Computed values

ωB97M-V/SMD//B3LYP-D4 gives Si-N bond breaking by H₃PO₄(aq) in SiCN modeled as a SiF₃-NHSi(CH₃)₃ cluster (3 added explicit waters, c(etchant) = 1 mol/L, along the associative path) (remark: this method missed its lab check; the change with temperature is unreliable; rough, as its top isn't a saddle; ωB97M-V's Si-N barriers are far below those from measured etch rates) a Gibbs energy barrier at 80 °C (largest rise from the reactants or any minimum reached first) of 62.8 kJ/mol, a log10 of the Eyring rate per bond in s⁻¹ (80 °C, 1 mol/L of etchant) of 3.6, a Gibbs energy barrier at 160 °C (largest rise from the reactants or any minimum reached first) of 61.8 kJ/mol and a log10 of the Eyring rate per bond in s⁻¹ (160 °C, 1 mol/L of etchant) of 5.5.
ωB97M-V/SMD//B3LYP-D4 gives the Si–N scission of a water-solvated silicon nitride cluster (Si(OH)₂F-NHSiH₃) by H₃PO₄ in combination with the H₃O⁺ cation (extra explicit H2O: 3, etchant: 1 mol/L, preassociated, mechanism: associative) (remark: this method missed its lab check; the change with temperature is unreliable; ωB97M-V's Si-N barriers are far below those from measured etch rates) a Gibbs energy barrier at 80 °C (largest rise from the reactants or any minimum reached first) of 39.7 kJ/mol, a log10 of the Eyring rate per bond in s⁻¹ (80 °C, 1 mol/L of preassociated etchant) of 7.0, a Gibbs energy barrier at 160 °C (largest rise from the reactants or any minimum reached first) of 56.4 kJ/mol and a log10 of the Eyring rate per bond in s⁻¹ (160 °C, 1 mol/L of preassociated etchant) of 6.1.
ωB97M-V/SMD//B3LYP-D4 predicts that the aqueous cleavage of the Si-C bond of SiF3-CH3 (a cluster model of a low-k organosilicate) by F⁻ (6 further explicit waters, etchant at 1 mol/L, associative path) (remark: this method missed its lab check; the change with temperature is unreliable) has a Gibbs energy barrier at 80 °C (largest rise from the reactants or any minimum reached first) of 124.9 kJ/mol and a log10 of the Eyring rate per bond in s⁻¹ (80 °C, 1 mol/L of etchant) of -5.6.
ωB97M-V/SMD//B3LYP-D4 gives the aqueous oxidation of the Si-Si bond of SiF2-Si on an edge of a ten-atom cage cut from silicon and capped with H, as on a (100) face (a cluster model of silicon) by H2O2 with HCl (3 further explicit waters, etchant at 1 mol/L, its parts already together, multistep oxidation) (remark: this method missed its lab check; the change with temperature is unreliable) a Gibbs energy barrier at 80 °C (largest rise from the reactants or any minimum reached first) of 84.4 kJ/mol and a log10 of the Eyring rate per bond in s⁻¹ (80 °C, 1 mol/L of preassociated etchant) of 0.4.
ωB97M-V/SMD//B3LYP-D4 gives the SiH(GeH₃)(OH)-GeH₃ + OH⁻ + N(CH₃)₄⁺ reaction (aqueous, Si-Ge cleavage, SiGe cluster model) (extra explicit H2O: 3, etchant: 1 mol/L, preassociated, mechanism: associative) (remark: this method missed its lab check; the change with temperature is unreliable; ωB97M-V's barriers for Ge and SiGe are far above those from measured etch rates) a Gibbs energy barrier at 80 °C (largest rise from the reactants or any minimum reached first) of 61.4 kJ/mol and a log10 of the Eyring rate per bond in s⁻¹ (80 °C, 1 mol/L of preassociated etchant) of 3.8.
ωB97M-V/SMD//B3LYP-D4 gives the aqueous cleavage of the Si-Si bond of Si(NH2)3-SiH3 (a cluster model of silicon-rich nitride) by water (model with 3 extra explicit waters, reacting associatively in pure water) (remark: this method missed its lab check; the change with temperature is unreliable) a Gibbs energy barrier at 80 °C (largest rise from the reactants or any minimum reached first) of 82.2 kJ/mol, a log10 of the Eyring rate per bond in s⁻¹ (80 °C, in pure water) of 0.7, a Gibbs energy barrier at 160 °C (largest rise from the reactants or any minimum reached first) of 95.6 kJ/mol and a log10 of the Eyring rate per bond in s⁻¹ (160 °C, in pure water) of 1.4.
ωB97M-V/SMD//B3LYP-D4 predicts that the aqueous cleavage of the Si-O bond of Si(OH)2-O in the ring Si(OH)2O(SiH2O)4 (a cluster model of SiO2) by two HF (extra explicit H2O: 3, etchant: 1 mol/L, preassociated, mechanism: associative) (remark: this method missed its lab check; the change with temperature is unreliable) has a Gibbs energy barrier at 80 °C (largest rise from the reactants or any minimum reached first) of 62.0 kJ/mol and a log10 of the Eyring rate per bond in s⁻¹ (80 °C, 1 mol/L of preassociated etchant) of 3.7.
ωB97M-V/SMD//B3LYP-D4 predicts that the Si–O bond-breaking reaction of the SiO₂ model cluster Si(OSiH₃)₂(OH)-OH with HF and HCl in water (extra explicit H2O: 3, etchant: 1 mol/L, preassociated, mechanism: associative) (remark: this method missed its lab check; the change with temperature is unreliable) has a Gibbs energy barrier at 80 °C (largest rise from the reactants or any minimum reached first) of 68.3 kJ/mol and a log10 of the Eyring rate per bond in s⁻¹ (80 °C, 1 mol/L of preassociated etchant) of 2.8.
ωB97M-V/SMD//B3LYP-D4 predicts that the aqueous cleavage of the Si-O bond of Si(OH)3-OSO2OH (a cluster model of SiO2 in sulfuric acid) by OH⁻ with N(CH3)4⁺ (extra explicit H2O: 3, etchant: 1 mol/L, preassociated, mechanism: associative) (remark: this method missed its lab check; the change with temperature is unreliable; rough, as its top isn't a saddle) has a Gibbs energy barrier at 80 °C (largest rise from the reactants or any minimum reached first) of 45.3 kJ/mol and a log10 of the Eyring rate per bond in s⁻¹ (80 °C, 1 mol/L of preassociated etchant) of 6.2.
ωB97M-V/SMD//B3LYP-D4 gives Ge-O bond breaking by HCl(aq) in GeO modeled as a Ge(OH)-OGeOH cluster (extra explicit H2O: 3, etchant: 1 mol/L, preassociated, mechanism: associative) (remark: this method missed its lab check; the change with temperature is unreliable) a Gibbs energy barrier at 80 °C (largest rise from the reactants or any minimum reached first) of 22.8 kJ/mol and a log10 of the Eyring rate per bond in s⁻¹ (80 °C, 1 mol/L of preassociated etchant) of 9.5.
ωB97M-V/SMD//B3LYP-D4 predicts that Al-O bond breaking by HCl(aq) in Al₂O₃ modeled as an AlF₂(H₂O)-OAl(OH)₂(H₂O) cluster (route starting with metal binding of the new group, in 1 M pre-associated etchant with 3 extra explicit solvent waters) (remark: this method missed its lab check; the change with temperature is unreliable; the metal has fewer neighbors than in many solids, so may react far more easily than its film; the metal may hold too few waters; ωB97M-V's barriers on metals are below measured ones; forms with a further bridge, which can be much lower, were left out) has a Gibbs energy barrier at 80 °C (largest rise from the reactants or any minimum reached first) of 62.4 kJ/mol and a log10 of the Eyring rate per bond in s⁻¹ (80 °C, 1 mol/L of preassociated etchant) of 3.6.
ωB97M-V/SMD//B3LYP-D4 predicts that the attack of H₃PO₄(aq) that breaks the Si–N bond of SiF₃-NHSiH₃ (a cluster representing silicon nitride) (6 added explicit waters, c(etchant) = 1 mol/L, along the associative path) (remark: this method missed its lab check; the change with temperature is unreliable; ωB97M-V's Si-N barriers are far below those from measured etch rates) has a Gibbs energy barrier at 80 °C (largest rise from the reactants or any minimum reached first) of 45.1 kJ/mol, a log10 of the Eyring rate per bond in s⁻¹ (80 °C, 1 mol/L of etchant) of 6.2, a Gibbs energy barrier at 160 °C (largest rise from the reactants or any minimum reached first) of 59.9 kJ/mol and a log10 of the Eyring rate per bond in s⁻¹ (160 °C, 1 mol/L of etchant) of 5.7.
ωB97M-V/SMD//B3LYP-D4 predicts that the aqueous cleavage of the Si-N bond of Si(NH2)3-N(SiH3)2 (a cluster model of silicon nitride) by NH2O⁻ (3 further explicit waters, etchant at 1 mol/L, associative path) (remark: this method missed its lab check; the change with temperature is unreliable; ωB97M-V's Si-N barriers are far below those from measured etch rates) has a Gibbs energy barrier at 80 °C (largest rise from the reactants or any minimum reached first) of 67.8 kJ/mol and a log10 of the Eyring rate per bond in s⁻¹ (80 °C, 1 mol/L of etchant) of 2.8.
ωB97M-V/SMD//B3LYP-D4 predicts that the aqueous cleavage of the Sn-O bond of Sn(CH3)(OH)2-OSn(OH)2CH3 (a cluster model of a tin-oxo resist) by HF with H3O⁺ (route starting with metal binding of the new group, in 1 M pre-associated etchant with 3 extra explicit solvent waters) (remark: this method missed its lab check; the change with temperature is unreliable; the metal has fewer neighbors than in many solids, so may react far more easily than its film; the metal may hold too few waters; ωB97M-V's barriers on metals are below measured ones; forms with a further bridge, which can be much lower, were left out) has a Gibbs energy barrier at 80 °C (largest rise from the reactants or any minimum reached first) of 33.8 kJ/mol and a log10 of the Eyring rate per bond in s⁻¹ (80 °C, 1 mol/L of preassociated etchant) of 7.9.
ωB97M-V/SMD//B3LYP-D4 gives the aqueous cleavage of the Ge-Ge bond of Ge(GeH3)(OH)2-GeH3 (a cluster model of germanium) by HF (6 further explicit waters, etchant at 1 mol/L, associative path) (remark: this method missed its lab check; the change with temperature is unreliable; ωB97M-V's barriers for Ge and SiGe are far above those from measured etch rates) a Gibbs energy barrier at 80 °C (largest rise from the reactants or any minimum reached first) of 137.0 kJ/mol and a log10 of the Eyring rate per bond in s⁻¹ (80 °C, 1 mol/L of etchant) of -7.4.
ωB97M-V/SMD//B3LYP-D4 gives the aqueous cleavage of the Si-C bond of SiH-CH2 at a corner of the cage Si4(CH2)6, whose other corners bear H (a cluster model of SiC) by HF (3 further explicit waters, etchant at 1 mol/L, direct path with no adduct) (remark: this method missed its lab check; the change with temperature is unreliable) a Gibbs energy barrier at 80 °C (largest rise from the reactants or any minimum reached first) of 192.4 kJ/mol and a log10 of the Eyring rate per bond in s⁻¹ (80 °C, 1 mol/L of etchant) of -15.6.
ωB97M-V/SMD//B3LYP-D4 predicts that the aqueous oxidation of the Si-H bond of SiH-H on an edge of a ten-atom cage cut from silicon and capped with H, as on a (100) face (a cluster model of silicon) by H2SO5 (3 further explicit waters, etchant at 1 mol/L, its parts already together, one-step oxidation) (remark: this method missed its lab check; the change with temperature is unreliable; B3LYP-D4 and ωB97M-V disagree, so the saddle may be misplaced; probably too high, as this functional overestimates saddles with a long O-O bond) has a Gibbs energy barrier at 80 °C (largest rise from the reactants or any minimum reached first) of 149.8 kJ/mol, a log10 of the Eyring rate per bond in s⁻¹ (80 °C, 1 mol/L of preassociated etchant) of -9.3, a Gibbs energy barrier at 130 °C (largest rise from the reactants or any minimum reached first) of 158.8 kJ/mol and a log10 of the Eyring rate per bond in s⁻¹ (130 °C, 1 mol/L of preassociated etchant) of -7.6.